Computed values

compound; case; method; remark; result
amorphous Al₂O₃ surface with an OH density of 7.2 nm⁻²; "MoCl5 adsorbed on a full inhibitor layer of 1-octanethiol (bound by OctSH + OH* → C8H17S* + H2O; 4.5 per nm²), 1.11 nm² cell, gas at 10 Pa"; transition-state theory on r2SCAN+rVV10; "not checked against measurements; one patch of a glass that a learned potential made; the slab has a lower form; with estimated vibrations"; log10 of the fractional coverage of physisorbed or chemisorbed intact molecules in equilibrium with the gas at 400 °C, not counting reactions -9.6
unsupported 6-cation-layer Hf₀.₅Zr₀.₅O₂ (110) slab cleaved from the tetragonal P42/nmc phase; indexed on a 3.6 × 3.6 × 5.2 Å cell, Hf and Zr in alternate planes, at -3% biaxial strain, bare; r2SCAN+rVV10; "not checked against measurements; it may have no barrier to the lower form; only metastable"; "surface energy (mean of both faces, relative to the equally strained crystal) 1.98 J m⁻²; E − E_bulk(monoclinic P21/c, unstrained) 697.2 meV per cation; ΔE above the lowest-energy configuration found for the same film 122 meV per cation; absolute vacuum-level difference between the two surfaces 0.00 eV"